DFT results

Mn substituting for Si at the (113) twin boundary in C54 TiSi₂, 1.4 solute atoms nm⁻², cell setting with a shortest and c longest; GGA-PBEsol (remark: not checked against measurements); segregation energy from the same sort of site in bulk TiSi2 (negative if bound) (most stable site) -2.38 eV